{"formula": "CrPt₉Ag₂", "sg": "P4/mmm", "case": "nonmagnetic calculation", "xc": "HSE06", "remark": "doubtful: it includes the strain energy of another functional's geometry", "energy referenced to the state obtained from a ferromagnetic (FM) initial guess [meV per Cr atom]": 2260}
{"formula": "Sr2CrNbO6", "sg": "C2/m", "case": "no spin", "xc": "RPA@r2SCAN", "remark": "doubtful: it includes the strain energy of another functional's geometry", "energy referenced to the state obtained from a ferromagnetic (FM) initial guess [meV per Cr atom]": 1477}